DFT results

Q: What does RPBE//rev-vdW-DF2 give for Ru(cod)(CO)3 adsorbed on Ru(0001) precovered with 7.5 NH per nm² (1.59 nm² cell, cod: 1,5-cyclooctadiene) (remark: the same calculation in rev-vdW-DF2 missed its lab check on clean surfaces; it may split as it lands; a ligand is bound by another atom than usual; the layer has a lower arrangement that the search missed)?
A: The ΔE_ads relative to the clean surface (positive = weaker adsorption) is 1.47 eV.

Task: estimate the rev-vdW-DF2 result for MeCp-precovered Rh(111) (1.9 ligands/nm²) with adsorbed CH2 (slab area 1.57 × 10⁻¹⁴ cm² per cell) (remark: this method missed its lab check on clean surfaces; the clean surface's cell may differ in width).
Answer: ΔE_ads relative to the clean surface (positive = weaker adsorption) 0.10 eV